DFT results

compound; space group; case; method; remark; result
TaWSiGe3; C2; -; r²SCAN; -; "density 10.97 g/cm³; mean distance to the nearest neighbour 2.560 Å; lattice constant a 4.802 Å; lattice constant b 8.871 Å; lattice constant c 4.958 Å; β of the conventional cell 118.9 °"
Hf2Pt2GaBi; P-4m2; -; PET-OMat-S+D3(BJ) (machine-learned potential); -; lowest optical phonon at the zone centre (negative if imaginary) 90.85 cm⁻¹
ordered W0.5Mo0.5Si2C3; P3m1; -; HSE; -; calculated band gap 0.0 eV
Ge2Si; P-62m; -; AM05; doubtful: it includes the strain energy of another functional's geometry; energy of formation 0.3 eV per atom
Al5Pd2NiCo2; P-1; -; MACE-MPA-0 (machine-learned potential); -; bulk modulus 167 GPa
MoLi2NaO4; P-421m; -; r²SCAN; -; "reflectance at 589 nm 21.01 %; refractive index at 589 nm 2.626; refractive index at 193 nm 1.658; extinction coefficient at 193 nm 1.294"
CoIrSr2Si2; P-4m2; -; HSE12s; -; calculated band gap 0.0 eV
V2NbSe4Te2; P3m1; fixed NbMo2Se4Te2 cell; PBEsol+DMFT; -; "largest lasting moment of a d shell in the paramagnet 0.670 μB; largest instantaneous moment of a d shell 1.912 μB; mass enhancement of the quasiparticles 1.427"